r²SCAN predicts that the (1 0 0) facet of Zr₅Rh₂In₄ in Pbam, #55 has an E_surf of 1.6 J/m².
r2SCAN+U gives the (0 0 1) facet of SrMg₂₄Zn₄Ni₃O₃₂ in I4/mmm, #139 an E_surf of 0.9 J/m².